Computed values

compound, space group, case, method, remark, work function [eV]
MoFe4(110) surface, I4/m, 18.0 Å film, r2SCAN, doubtful, 3.90
NiAl4, I4/mmm, "(110) surface, 7.8 Å film", r2SCAN, -, 4.56
PdNi4, -, "thin film exposing the (110) face, about 8 Å thick ({210} on the underlying cubic axes), with Co for the outermost Ni", HSEsol, -, 4.23
Hf5Ru4Ni(110) surface, P4/mmm, 4.5 Å film, PBEsol, -, 4.11